Relaxed structures from a DFT study of Mn on Ga's site next to Sn on Ga's site in GaN (P63mc)

They can include metastable forms and reference structures, such as a clean host or a free molecule. Learned potentials proposed many of the starting structures, and made any amorphous part.

A periodic cell (Ga148MnN150Sn, charge +2, net moment 3 μB), relaxed in HSE06:
300
Lattice="15.9242 0 0 -7.9621 13.7908 0 0 0 15.534" pbc="T T T"
Ga 9.545 1.834 0
Ga 12.707 1.808 0.026
Ga 3.206 1.869 0.015
Ga 11.092 4.606 0.005
Ga -3.221 7.406 0.004
Ga 0.035 7.411 0.002
Ga -4.787 10.121 -0.001
Ga -1.594 10.129 -0.002
Ga 4.778 10.106 -0.001
Ga 7.96 10.092 0.001
Ga -6.382 12.827 0.018
Ga 6.371 12.817 0.021
Ga -3.188 12.873 0.003
Ga -0.004 12.873 -0.001
Ga 3.179 12.857 0.004
N -0.015 1.804 1.866
N 6.366 1.838 1.948
N 9.555 1.837 1.95
N 1.594 4.595 1.943
N 4.777 4.595 1.948
N 7.962 4.594 1.949
N 9.557 7.35 1.949
N -3.184 7.353 1.95
N -0.001 7.355 1.948
N 3.184 7.352 1.948
N 6.37 7.351 1.949
N -4.78 10.11 1.95
N -1.594 10.113 1.95
N 1.593 10.113 1.949
N -0.002 12.871 1.95
N 3.178 1.838 1.952
N 12.739 1.835 1.958
N -1.592 4.593 2.021
N 11.15 4.592 1.951
N 4.776 10.106 1.95
N 7.961 10.104 1.952
N -6.373 12.856 1.956
N -3.189 12.87 1.952
N 3.185 12.867 1.953
N 6.366 12.851 1.96
Ga 1.619 0.884 2.591
Ga 4.784 0.914 2.593
Ga 7.958 0.916 2.589
Ga 11.13 0.906 2.6
Ga 14.303 0.879 2.598
Ga 0.033 3.676 2.603
Ga 3.197 3.68 2.598
Ga 6.371 3.676 2.59
Ga 9.545 3.673 2.594
Ga 12.705 3.66 2.631
Ga 1.597 6.444 2.595
Ga 4.779 6.436 2.589
Ga 7.961 6.433 2.589
Ga 11.142 6.436 2.597
Ga -1.592 6.479 2.626
Ga -3.186 9.201 2.594
Ga 0.001 9.205 2.593
Ga 3.183 9.192 2.59
Ga 6.367 9.186 2.591
Ga 9.554 9.187 2.592
Ga -4.77 11.941 2.597
Ga 1.587 11.95 2.592
Ga 4.765 11.934 2.599
Ga 7.96 11.931 2.604
Ga -1.592 11.953 2.59
N 1.584 0.918 4.528
N 4.774 0.918 4.54
N 7.961 0.919 4.539
N 11.147 0.917 4.544
N 14.334 0.917 4.535
N 0.002 3.66 4.531
N 3.184 3.675 4.54
N 6.369 3.675 4.539
N 9.555 3.675 4.542
N 1.589 6.431 4.541
N 4.776 6.433 4.538
N 7.962 6.433 4.539
N 11.149 6.432 4.543
N -3.186 9.192 4.542
N -0.001 9.192 4.54
N 3.183 9.191 4.539
N 6.368 9.191 4.541
N 9.554 9.191 4.541
N 4.775 11.949 4.545
N 7.961 11.947 4.546
N -4.779 11.951 4.543
N -1.595 11.952 4.54
N 1.591 11.951 4.541
N 12.737 3.672 4.557
N -1.592 6.435 4.555
Ga -0.001 1.827 5.191
Ga 3.186 1.837 5.178
Ga 6.369 1.838 5.179
Ga 9.55 1.837 5.181
Ga 12.735 1.83 5.19
Ga -1.593 4.594 5.184
Ga 1.599 4.596 5.182
Ga 4.781 4.598 5.178
Ga 7.96 4.596 5.178
Ga 11.138 4.598 5.19
Ga -3.191 7.358 5.189
Ga 0.004 7.36 5.188
Ga 3.187 7.355 5.177
Ga 6.37 7.352 5.177
Ga 9.551 7.353 5.179
Ga -4.78 10.11 5.181
Ga -1.593 10.115 5.179
Ga 1.593 10.113 5.178
Ga 4.776 10.107 5.181
Ga 7.961 10.105 5.183
Ga -6.371 12.863 5.181
Ga -3.185 12.87 5.181
Ga -0.002 12.871 5.178
Ga 3.181 12.866 5.183
Ga 6.367 12.86 5.183
N -0.001 1.837 7.135
N 3.182 1.837 7.127
N 6.368 1.838 7.129
N 9.554 1.837 7.131
N 12.74 1.836 7.136
N -1.591 4.595 7.132
N 1.59 4.595 7.13
N 4.777 4.596 7.128
N 7.962 4.596 7.129
N 11.147 4.595 7.138
N -3.185 7.355 7.136
N 0 7.356 7.134
N 3.185 7.355 7.127
N 6.37 7.354 7.128
N 9.554 7.354 7.129
N -4.779 10.114 7.131
N -1.594 10.114 7.129
N 1.592 10.114 7.129
N 4.777 10.113 7.131
N 7.961 10.113 7.133
N -6.372 12.872 7.13
N -3.187 12.872 7.131
N -0.001 12.872 7.129
N 3.185 12.871 7.133
N 6.369 12.871 7.132
Ga 1.596 0.916 7.766
Ga 4.778 0.919 7.765
Ga 7.96 0.918 7.765
Ga 11.142 0.916 7.767
Ga 14.33 0.913 7.768
Ga 0.001 3.679 7.768
Ga 3.188 3.676 7.761
Ga 6.37 3.677 7.763
Ga 9.55 3.675 7.766
Ga 12.738 3.676 7.769
Ga -1.593 6.438 7.767
Ga 1.596 6.439 7.761
Ga 4.778 6.436 7.763
Ga 7.961 6.435 7.764
Ga 11.143 6.437 7.766
Ga -3.185 9.198 7.765
Ga 0 9.199 7.764
Ga 3.184 9.194 7.764
Ga 6.369 9.192 7.766
Ga 9.554 9.193 7.766
Ga 4.775 11.949 7.767
Ga 7.961 11.949 7.767
Ga -4.777 11.952 7.766
Ga -1.593 11.953 7.764
Ga 1.59 11.952 7.765
N 1.593 0.92 9.723
N 4.775 0.922 9.72
N 7.961 0.92 9.719
N 11.147 0.919 9.722
N 14.332 0.917 9.723
N 0.001 3.682 9.727
N 3.188 3.677 9.716
N 6.37 3.677 9.716
N 9.552 3.676 9.718
N 12.741 3.676 9.73
N -1.593 6.439 9.725
N 1.596 6.441 9.713
N 4.778 6.437 9.716
N 7.962 6.436 9.717
N 11.144 6.438 9.718
N -3.187 9.2 9.717
N 0 9.2 9.716
N 3.185 9.197 9.717
N 6.37 9.194 9.719
N 9.554 9.195 9.719
N -4.78 11.956 9.721
N -1.594 11.955 9.718
N 1.592 11.955 9.717
N 4.779 11.954 9.722
N 7.962 11.954 9.725
Ga 0 1.838 10.331
Ga 3.188 1.841 10.348
Ga 12.737 1.831 10.345
Ga -1.594 4.603 10.347
Ga 1.605 4.607 10.336
Ga 4.782 4.6 10.347
Ga 7.96 4.598 10.349
Ga 11.137 4.601 10.342
Ga -3.193 7.364 10.34
Ga 0.007 7.365 10.339
Ga 3.19 7.361 10.348
Ga 6.37 7.356 10.35
Ga -1.593 10.119 10.349
Ga 1.594 10.117 10.349
Ga 6.37 1.84 10.351
Ga 9.551 1.838 10.351
Ga 9.55 7.357 10.351
Ga -4.781 10.116 10.35
Ga 4.778 10.112 10.351
Ga 7.961 10.11 10.351
Ga -6.37 12.869 10.351
Ga -3.185 12.873 10.351
Ga -0.001 12.872 10.351
Ga 3.183 12.869 10.351
Ga 6.369 12.867 10.354
N -0.001 1.845 12.3
N 3.178 1.842 12.317
N 6.366 1.839 12.308
N 9.556 1.838 12.309
N 12.747 1.827 12.317
N -1.594 4.605 12.334
N 1.61 4.611 12.294
N 4.782 4.6 12.302
N 7.961 4.598 12.304
N 11.138 4.6 12.301
N -3.195 7.368 12.298
N 0.009 7.368 12.297
N 3.19 7.361 12.304
N 6.372 7.356 12.305
N 9.553 7.356 12.307
N -4.783 10.121 12.306
N -1.594 10.119 12.305
N 1.596 10.119 12.303
N 4.781 10.117 12.307
N 7.962 10.114 12.307
N -6.375 12.879 12.32
N -3.189 12.875 12.307
N -0.001 12.873 12.306
N 3.186 12.87 12.307
N 6.372 12.878 12.322
Ga 1.587 0.925 12.903
Ga 4.779 0.919 12.937
Ga 7.959 0.918 12.938
Ga 11.139 0.91 12.935
Ga 14.343 0.919 12.918
Ga 0.031 3.689 12.875
Ga 3.199 3.687 12.931
Ga 6.371 3.679 12.937
Ga 9.544 3.676 12.935
Ga 12.714 3.669 12.889
Ga 4.781 6.44 12.936
Ga 7.96 6.436 12.939
Ga 11.142 6.441 12.934
Ga -1.593 6.478 12.884
Ga 1.601 6.452 12.931
Ga -3.189 9.21 12.933
Ga 0.003 9.211 12.933
Ga 3.187 9.2 12.937
Ga 6.369 9.192 12.939
Ga 9.553 9.194 12.939
Ga 4.773 11.949 12.941
Ga 7.961 11.943 12.943
Ga -4.776 11.955 12.938
Ga -1.593 11.958 12.939
Ga 1.59 11.954 12.938
N 1.532 0.927 14.931
N 4.755 0.921 14.895
N 7.957 0.919 14.893
N 11.153 0.907 14.895
N 14.393 0.913 14.949
N 12.676 3.633 14.867
N 0.095 3.651 14.854
N 3.202 3.682 14.888
N 6.369 3.674 14.892
N 9.543 3.67 14.891
N 4.778 6.437 14.892
N 7.963 6.433 14.894
N 11.153 6.433 14.894
N -1.592 6.534 14.861
N 1.594 6.451 14.891
N -3.191 9.218 14.89
N 0.002 9.22 14.889
N 3.184 9.201 14.893
N 6.368 9.191 14.894
N 9.556 9.191 14.895
N 7.96 11.938 14.899
N -4.787 11.966 14.895
N -1.599 11.962 14.894
N 1.59 11.959 14.893
N 4.777 11.953 14.897
Mn 0.015 1.781 15.531
Ga 6.367 1.84 15.531
Sn -1.586 4.612 15.51
Ga 1.659 4.63 15.532
Ga 4.797 4.606 15.532
Ga 7.953 4.596 15.532
Ga 3.198 7.369 15.531
Ga 6.372 7.354 15.531
Ga 9.547 7.355 15.532
Ga 1.598 10.127 15.532

A periodic cell (Ga148MnN150Sn, charge +1, net moment 4 μB), relaxed in HSE06:
300
Lattice="15.9242 0 0 -7.9621 13.7908 0 0 0 15.534" pbc="T T T"
Ga 3.231 1.846 0.009
Ga 6.379 1.841 0.001
Ga 9.534 1.837 0.003
Ga 12.676 1.799 0.016
Ga 4.794 4.606 -0.001
Ga 7.95 4.603 0
Ga 11.088 4.61 0.006
Ga -3.218 7.399 0.006
Ga 0.033 7.396 0.001
Ga 3.195 7.362 -0.001
Ga 6.371 7.362 -0.001
Ga 9.544 7.365 0
Ga -4.781 10.12 0.002
Ga -1.592 10.122 0
Ga 1.598 10.121 -0.001
Ga 4.776 10.111 0.001
Ga 7.96 10.119 0.002
Ga -6.352 12.857 0.012
Ga -3.179 12.873 0.001
Ga -0.002 12.871 0
Ga 3.174 12.861 0.002
Ga 6.356 12.859 0.012
N 0.001 1.787 1.927
N 1.592 4.586 1.943
N -0.001 7.349 1.95
N 3.195 1.837 1.959
N 6.373 1.84 1.954
N 9.551 1.839 1.955
N 12.728 1.836 1.96
N -1.591 4.585 2.022
N 4.78 4.598 1.952
N 7.961 4.599 1.953
N 11.146 4.596 1.954
N -3.183 7.349 1.953
N 3.182 7.349 1.951
N 6.37 7.355 1.952
N 9.556 7.354 1.952
N -4.775 10.107 1.954
N -1.592 10.109 1.953
N 1.592 10.11 1.952
N 4.774 10.107 1.954
N 7.962 10.111 1.954
N -6.363 12.854 1.96
N -3.183 12.869 1.954
N 0 12.87 1.953
N 3.182 12.868 1.954
N 6.363 12.857 1.96
Ga 1.616 0.894 2.59
Ga 4.787 0.915 2.595
Ga 7.959 0.916 2.593
Ga 11.131 0.909 2.6
Ga 14.316 0.896 2.593
Ga 0.034 3.641 2.6
Ga 3.197 3.674 2.593
Ga 6.371 3.677 2.592
Ga 9.544 3.675 2.595
Ga 12.704 3.656 2.627
Ga 1.596 6.43 2.591
Ga 4.78 6.436 2.59
Ga 7.96 6.437 2.591
Ga 11.142 6.437 2.597
Ga -1.591 6.464 2.623
Ga -3.184 9.197 2.595
Ga 0.002 9.197 2.593
Ga 3.184 9.189 2.591
Ga 6.369 9.192 2.591
Ga 9.553 9.193 2.592
Ga -4.769 11.943 2.596
Ga 1.589 11.948 2.592
Ga 4.769 11.941 2.595
Ga 7.962 11.945 2.595
Ga -1.591 11.95 2.591
N 1.594 0.915 4.54
N 4.78 0.916 4.545
N 7.962 0.917 4.544
N 11.144 0.916 4.548
N 14.33 0.916 4.542
N 0.003 3.661 4.538
N 3.186 3.675 4.542
N 6.37 3.676 4.542
N 9.554 3.677 4.545
N 1.59 6.428 4.541
N 4.778 6.434 4.541
N 7.962 6.435 4.542
N 11.148 6.434 4.546
N -3.184 9.19 4.545
N 0 9.189 4.542
N 3.183 9.19 4.542
N 6.369 9.193 4.543
N 9.555 9.193 4.543
N -4.775 11.948 4.546
N -1.592 11.949 4.542
N 1.591 11.949 4.543
N 4.774 11.949 4.545
N 7.962 11.95 4.545
N 12.735 3.673 4.559
N -1.592 6.432 4.556
Ga 0.002 1.824 5.186
Ga 3.188 1.835 5.179
Ga 6.371 1.838 5.18
Ga 9.551 1.837 5.182
Ga 12.736 1.829 5.19
Ga -1.59 4.589 5.183
Ga 1.597 4.592 5.182
Ga 4.78 4.597 5.178
Ga 7.96 4.598 5.18
Ga 11.14 4.598 5.19
Ga -3.189 7.355 5.188
Ga 0.005 7.355 5.186
Ga 3.186 7.353 5.177
Ga 6.369 7.355 5.179
Ga 9.551 7.356 5.18
Ga -4.778 10.111 5.182
Ga -1.592 10.112 5.18
Ga 1.593 10.111 5.179
Ga 4.776 10.109 5.181
Ga 7.961 10.111 5.182
Ga -6.368 12.865 5.182
Ga -3.183 12.868 5.182
Ga -0.001 12.869 5.18
Ga 3.182 12.866 5.183
Ga 6.368 12.864 5.182
N 0 1.836 7.136
N 3.185 1.837 7.13
N 6.37 1.839 7.131
N 9.553 1.839 7.133
N 12.739 1.836 7.138
N -1.59 4.593 7.134
N 1.591 4.594 7.132
N 4.778 4.598 7.129
N 7.961 4.598 7.13
N 11.146 4.597 7.138
N -3.185 7.354 7.137
N 0 7.354 7.134
N 3.185 7.355 7.128
N 6.37 7.356 7.13
N 9.553 7.356 7.131
N -4.778 10.113 7.133
N -1.592 10.113 7.131
N 1.592 10.112 7.13
N 4.777 10.113 7.132
N 7.962 10.115 7.134
N -6.37 12.871 7.133
N -3.185 12.87 7.133
N 0 12.871 7.131
N 3.184 12.87 7.134
N 6.369 12.87 7.133
Ga 1.596 0.917 7.769
Ga 4.779 0.918 7.767
Ga 7.96 0.918 7.767
Ga 11.143 0.916 7.768
Ga 14.332 0.915 7.771
Ga 0.001 3.673 7.772
Ga 3.189 3.675 7.763
Ga 6.37 3.678 7.765
Ga 9.55 3.676 7.767
Ga 12.738 3.676 7.769
Ga -1.592 6.435 7.767
Ga 1.596 6.436 7.763
Ga 4.778 6.436 7.765
Ga 7.961 6.437 7.766
Ga 11.143 6.438 7.767
Ga -3.185 9.197 7.767
Ga 0 9.196 7.766
Ga 3.185 9.194 7.766
Ga 6.37 9.194 7.768
Ga 9.553 9.195 7.768
Ga -4.777 11.952 7.769
Ga -1.592 11.952 7.767
Ga 1.591 11.951 7.767
Ga 4.777 11.951 7.769
Ga 7.962 11.952 7.771
N 1.594 0.921 9.723
N 4.778 0.92 9.719
N 7.961 0.919 9.719
N 11.143 0.919 9.72
N 14.332 0.919 9.724
N 0 3.677 9.731
N 3.19 3.677 9.715
N 6.37 3.679 9.717
N 9.55 3.678 9.718
N 12.737 3.678 9.726
N -1.593 6.438 9.724
N 1.596 6.44 9.714
N 4.778 6.438 9.717
N 7.961 6.439 9.719
N 11.143 6.44 9.719
N -3.186 9.199 9.719
N 0 9.198 9.718
N 3.186 9.196 9.718
N 6.37 9.197 9.721
N 9.553 9.198 9.721
N -4.779 11.956 9.723
N -1.593 11.954 9.72
N 1.591 11.953 9.719
N 4.778 11.955 9.723
N 7.962 11.957 9.726
Ga 12.735 1.833 10.346
Ga -1.596 4.599 10.349
Ga 1.604 4.603 10.339
Ga 11.136 4.602 10.344
Ga -3.192 7.363 10.344
Ga 0.007 7.361 10.343
Ga 0.002 1.831 10.355
Ga 3.189 1.84 10.353
Ga 6.37 1.841 10.352
Ga 9.55 1.839 10.352
Ga 4.781 4.6 10.35
Ga 7.959 4.6 10.352
Ga 3.189 7.359 10.352
Ga 6.37 7.359 10.354
Ga 9.55 7.36 10.354
Ga -4.78 10.118 10.354
Ga -1.593 10.117 10.353
Ga 1.594 10.116 10.352
Ga 4.778 10.115 10.355
Ga 7.961 10.117 10.357
Ga -6.369 12.874 10.361
Ga -3.184 12.873 10.355
Ga -0.001 12.872 10.354
Ga 3.183 12.87 10.354
Ga 6.369 12.872 10.362
N 0.001 1.832 12.32
N 3.191 1.844 12.309
N 6.371 1.843 12.306
N 9.55 1.842 12.306
N 12.73 1.833 12.303
N -1.601 4.603 12.325
N 1.612 4.607 12.291
N 4.784 4.604 12.304
N 7.959 4.603 12.306
N 11.132 4.605 12.3
N -3.195 7.366 12.3
N 0.008 7.363 12.3
N 3.188 7.36 12.306
N 6.371 7.362 12.307
N 9.551 7.362 12.309
N -4.781 10.119 12.307
N -1.593 10.116 12.307
N 1.595 10.116 12.306
N 4.778 10.117 12.309
N 7.961 10.123 12.312
N -6.368 12.88 12.319
N -3.184 12.874 12.309
N -0.001 12.873 12.307
N 3.183 12.871 12.308
N 6.367 12.88 12.321
Ga 4.785 0.921 12.944
Ga 7.959 0.92 12.941
Ga 11.132 0.913 12.94
Ga 14.319 0.925 12.95
Ga 0.027 3.684 12.882
Ga 3.2 3.682 12.936
Ga 6.371 3.68 12.941
Ga 9.541 3.678 12.938
Ga 12.708 3.669 12.891
Ga 1.6 6.442 12.936
Ga 4.781 6.441 12.941
Ga 7.959 6.441 12.942
Ga 11.139 6.444 12.937
Ga -1.595 6.469 12.891
Ga -3.189 9.207 12.938
Ga 0.003 9.205 12.937
Ga 3.187 9.198 12.942
Ga 6.37 9.199 12.944
Ga 9.552 9.201 12.944
Ga -4.774 11.956 12.946
Ga -1.592 11.956 12.943
Ga 1.59 11.953 12.942
Ga 4.774 11.953 12.946
Ga 1.611 0.924 12.951
Ga 7.962 11.959 12.951
N 0.082 3.675 14.829
N 1.668 0.908 14.925
N 4.801 0.918 14.897
N 7.958 0.917 14.895
N 11.109 0.906 14.894
N 14.266 0.923 14.927
N 12.655 3.64 14.866
N 3.212 3.679 14.891
N 6.373 3.678 14.895
N 9.535 3.676 14.894
N 1.597 6.442 14.895
N 4.782 6.441 14.895
N 7.962 6.44 14.897
N 11.146 6.44 14.897
N -1.598 6.526 14.866
N -3.189 9.211 14.893
N 0.003 9.209 14.892
N 3.184 9.196 14.896
N 6.371 9.2 14.898
N 9.553 9.2 14.898
N -4.768 11.949 14.898
N 4.769 11.948 14.9
N -1.591 11.953 14.896
N 1.587 11.951 14.895
N 7.962 11.966 14.905
Mn 0.017 1.734 15.518
Sn -1.587 4.59 15.506
Ga 1.646 4.602 15.524

A periodic cell (Ga148MnN150Sn, net moment 5 μB), relaxed in HSE06:
300
Lattice="15.9242 0 0 -7.9621 13.7908 0 0 0 15.534" pbc="T T T"
Ga 0 1.836 0.001
Ga 3.184 1.838 0
Ga 6.368 1.841 -0.001
Ga 9.554 1.842 0.001
Ga 12.739 1.839 -0.001
Ga -1.595 4.59 0.003
Ga 1.593 4.589 0.004
Ga 4.778 4.596 0
Ga -0.007 7.319 0.036
Ga -3.189 7.36 0.016
Ga 3.187 7.353 0.007
Ga 6.372 7.355 -0.001
Ga -4.779 10.112 0.011
Ga 1.622 10.131 0.037
Ga 4.785 10.116 0.005
Ga -3.193 12.872 -0.001
Ga -0.003 12.877 0.005
Ga 3.19 12.877 0.003
Ga -1.632 10.131 0.054
N -0.001 1.838 1.953
N 3.184 1.84 1.952
N 6.369 1.84 1.952
N 9.555 1.839 1.953
N 12.739 1.838 1.951
N -1.592 4.594 1.955
N 1.593 4.597 1.955
N 4.776 4.597 1.952
N 7.961 4.597 1.951
N 11.145 4.594 1.952
N -3.184 7.342 1.976
N 0 7.351 1.973
N 3.184 7.356 1.957
N 6.368 7.355 1.952
N 9.554 7.355 1.952
N -4.789 10.12 1.973
N -1.583 10.123 1.994
N 1.598 10.116 1.972
N 4.776 10.114 1.955
N 7.958 10.114 1.952
N -6.373 12.874 1.952
N -3.185 12.872 1.955
N 0.002 12.874 1.957
N 3.184 12.872 1.954
N 6.368 12.872 1.951
Ga 1.591 0.919 2.587
Ga 4.776 0.921 2.587
Ga 7.962 0.924 2.589
Ga 11.147 0.922 2.589
Ga 14.331 0.919 2.588
Ga -0.001 3.675 2.589
Ga 3.186 3.676 2.589
Ga 6.37 3.679 2.588
Ga 9.553 3.678 2.587
Ga 12.737 3.676 2.587
Ga -1.598 6.428 2.604
Ga 1.596 6.432 2.599
Ga 4.78 6.435 2.589
Ga 7.963 6.436 2.585
Ga 11.143 6.432 2.591
Ga -3.193 9.192 2.585
Ga 0.002 9.195 2.607
Ga 3.191 9.192 2.6
Ga 6.371 9.193 2.588
Ga 9.55 9.194 2.591
Ga -4.782 11.955 2.592
Ga -1.593 11.962 2.605
Ga 1.593 11.959 2.599
Ga 4.778 11.954 2.59
Ga 7.962 11.952 2.586
N 1.592 0.921 4.539
N 4.777 0.923 4.539
N 7.962 0.922 4.54
N 11.146 0.92 4.541
N 14.331 0.919 4.54
N 0 3.676 4.541
N 3.185 3.678 4.541
N 6.369 3.678 4.54
N 9.553 3.677 4.539
N 12.738 3.676 4.539
N 1.594 6.434 4.548
N 4.777 6.435 4.541
N 7.959 6.435 4.538
N 11.143 6.433 4.543
N -3.186 9.194 4.543
N 3.186 9.194 4.549
N 6.368 9.193 4.54
N 9.55 9.193 4.543
N -4.779 11.956 4.544
N 1.593 11.953 4.548
N 4.777 11.953 4.541
N 7.96 11.953 4.538
N -1.591 6.433 4.553
N 0.003 9.193 4.555
N -1.593 11.957 4.553
Ga 0 1.837 5.176
Ga 3.184 1.839 5.175
Ga 6.369 1.841 5.176
Ga 9.554 1.841 5.176
Ga 12.739 1.839 5.176
Ga -1.594 4.592 5.177
Ga 1.592 4.593 5.177
Ga 4.778 4.597 5.177
Ga 7.962 4.598 5.176
Ga 11.145 4.596 5.176
Ga -3.19 7.355 5.174
Ga 0.001 7.353 5.182
Ga 3.188 7.353 5.179
Ga 6.371 7.355 5.176
Ga 9.551 7.354 5.175
Ga -4.78 10.114 5.172
Ga -1.597 10.113 5.179
Ga 1.594 10.115 5.184
Ga 4.781 10.115 5.178
Ga 7.961 10.114 5.175
Ga -6.372 12.873 5.175
Ga -3.189 12.876 5.176
Ga 0 12.877 5.179
Ga 3.187 12.874 5.178
Ga 6.371 12.872 5.177
N -0.001 1.838 7.128
N 3.183 1.839 7.127
N 6.369 1.841 7.129
N 9.554 1.84 7.129
N 12.739 1.838 7.129
N -1.594 4.59 7.126
N 1.592 4.593 7.129
N 4.777 4.597 7.13
N 7.961 4.597 7.128
N 11.146 4.594 7.126
N -3.189 7.353 7.125
N 0.002 7.353 7.135
N 3.188 7.353 7.13
N 6.369 7.355 7.129
N 9.55 7.353 7.123
N -4.781 10.115 7.124
N -1.594 10.114 7.135
N 1.594 10.115 7.138
N 4.779 10.115 7.129
N 7.959 10.116 7.125
N -6.374 12.874 7.125
N -3.189 12.878 7.123
N 0.002 12.877 7.128
N 3.187 12.874 7.13
N 6.369 12.872 7.129
Ga 1.591 0.919 7.764
Ga 4.776 0.922 7.764
Ga 7.961 0.924 7.766
Ga 11.147 0.923 7.764
Ga 14.331 0.919 7.765
Ga -0.001 3.674 7.764
Ga 3.186 3.675 7.764
Ga 6.37 3.678 7.765
Ga 9.554 3.679 7.765
Ga 12.736 3.676 7.765
Ga -1.599 6.429 7.752
Ga 1.597 6.43 7.758
Ga 4.781 6.434 7.766
Ga 7.962 6.436 7.766
Ga 11.141 6.434 7.76
Ga -3.195 9.191 7.763
Ga -0.001 9.193 7.761
Ga 3.192 9.192 7.758
Ga 6.372 9.194 7.764
Ga 9.551 9.192 7.758
Ga -4.78 11.955 7.758
Ga -1.596 11.963 7.751
Ga 1.593 11.96 7.759
Ga 4.779 11.954 7.765
Ga 7.962 11.952 7.766
N 1.592 0.922 9.715
N 4.776 0.926 9.716
N 7.962 0.924 9.718
N 11.146 0.922 9.717
N 14.331 0.919 9.718
N 0.001 3.674 9.716
N 3.187 3.677 9.717
N 6.369 3.679 9.718
N 9.552 3.677 9.716
N 12.736 3.676 9.717
N -1.593 6.422 9.698
N 1.602 6.427 9.713
N 4.778 6.435 9.72
N 7.959 6.434 9.717
N 11.137 6.43 9.704
N -3.196 9.19 9.713
N 0.006 9.189 9.73
N 3.195 9.19 9.713
N 6.369 9.192 9.715
N 9.543 9.188 9.701
N -4.779 11.963 9.702
N -1.595 11.974 9.697
N 1.593 11.962 9.715
N 4.777 11.953 9.718
N 7.962 11.952 9.717
Ga 1.594 4.586 10.35
Ga -0.004 7.326 10.303
Ga -1.612 10.135 10.305
Ga 1.614 10.125 10.309
Ga -3.194 12.877 10.348
Ga 0 1.836 10.354
Ga 3.183 1.838 10.353
Ga 6.368 1.842 10.354
Ga 9.554 1.842 10.354
Ga 12.739 1.839 10.353
Ga -1.595 4.588 10.352
Ga 4.778 4.596 10.353
Ga 7.962 4.598 10.354
Ga 11.143 4.599 10.356
Ga -3.19 7.339 10.355
Ga 3.189 7.352 10.351
Ga 6.372 7.355 10.354
Ga 9.555 7.357 10.352
Ga -4.799 10.122 10.354
Ga 4.787 10.115 10.351
Ga 7.964 10.112 10.355
Ga -6.369 12.872 10.356
Ga -0.005 12.878 10.353
Ga 3.19 12.879 10.351
Ga 6.373 12.872 10.354
N -1.578 10.224 12.231
N -0.001 1.835 12.306
N 3.182 1.842 12.306
N 6.367 1.844 12.308
N 9.555 1.839 12.307
N 12.74 1.833 12.306
N -1.584 4.555 12.304
N 1.598 4.58 12.305
N 4.776 4.597 12.307
N 7.959 4.597 12.307
N 11.134 4.575 12.307
N -3.181 7.236 12.266
N 0.001 7.267 12.277
N 3.183 7.355 12.31
N 6.367 7.354 12.308
N 9.551 7.355 12.305
N 4.79 10.118 12.305
N 7.937 10.115 12.305
N -4.894 10.18 12.261
N 1.679 10.153 12.282
N -6.385 12.895 12.306
N -3.199 12.89 12.302
N 0.01 12.892 12.309
N 3.198 12.883 12.305
N 6.369 12.874 12.307
Ga 1.589 0.923 12.945
Ga 4.771 0.928 12.943
Ga 7.963 0.935 12.945
Ga 11.15 0.93 12.943
Ga 14.333 0.918 12.942
Ga 0.003 3.661 12.946
Ga 3.191 3.67 12.945
Ga 6.37 3.681 12.944
Ga 9.549 3.676 12.944
Ga 12.731 3.669 12.94
Ga -1.634 6.378 12.944
Ga 4.785 6.431 12.945
Ga 7.966 6.437 12.942
Ga 11.149 6.426 12.936
Sn -0.011 9.2 12.931
Ga 6.374 9.192 12.945
Ga 9.544 9.205 12.936
Ga -4.798 11.954 12.937
Ga -1.607 12.004 12.945
Ga 1.61 12 12.947
Ga 4.785 11.957 12.944
Ga 7.964 11.952 12.939
Ga 1.619 6.394 12.95
Mn -3.244 9.183 12.954
Ga 3.237 9.188 12.952
N 1.592 0.922 14.899
N 4.777 0.922 14.897
N 7.962 0.921 14.899
N 11.145 0.92 14.897
N 14.331 0.919 14.897
N 0.002 3.676 14.9
N 3.186 3.678 14.898
N 6.369 3.679 14.897
N 9.552 3.676 14.898
N 12.738 3.676 14.896
N -1.591 6.43 14.9
N 1.591 6.436 14.9
N 4.775 6.436 14.898
N 7.961 6.436 14.896
N 11.148 6.433 14.898
N 3.185 9.194 14.901
N 6.367 9.193 14.899
N 9.55 9.195 14.898
N -4.78 11.955 14.898
N -1.59 11.955 14.9
N 1.592 11.952 14.898
N 4.776 11.952 14.898
N 7.96 11.952 14.895
N -3.182 9.195 15.022
N 0.003 9.194 14.982
Ga 7.962 4.599 15.532
Ga 11.145 4.599 15.531
Ga 9.558 7.358 15.528
Ga 7.965 10.113 15.532
Ga -6.37 12.871 15.531
Ga 6.372 12.872 15.532
